Simulation summary

DFT (PBEsol) predicts that zincblende BeS ([111] axis strained uniaxially by +3%) has a speed of sound (longitudinal, polycrystalline) of 8.629 km s⁻¹, a speed of sound (shear waves, polycrystal) of 5.225 km s⁻¹ and a Debye temperature from elastic wave velocities of 706.2 K.
DFT (PBEsol) predicts that AlSrGeH (P3m1, no. 156) (+1% (0001) biaxial strain) has a speed of sound (longitudinal, polycrystalline) of 5.007 km s⁻¹, a speed of sound (shear waves, polycrystal) of 3.157 km s⁻¹ and a Debye temperature from elastic wave velocities of 388.0 K.
DFT (PBEsol) predicts that Al2CuPt (P3m1, no. 156) has a speed of sound (longitudinal, polycrystalline) of 4.648 km s⁻¹, a speed of sound (shear waves, polycrystal) of 2.192 km s⁻¹ and a Debye temperature from elastic wave velocities of 302.2 K.
DFT (PBEsol) predicts that GaBNP (P3m1, no. 156) (-1.5% (0001) biaxial strain) has a speed of sound (longitudinal, polycrystalline) of 8.743 km s⁻¹, a speed of sound (shear waves, polycrystal) of 5.193 km s⁻¹ and a Debye temperature from elastic wave velocities of 760.5 K.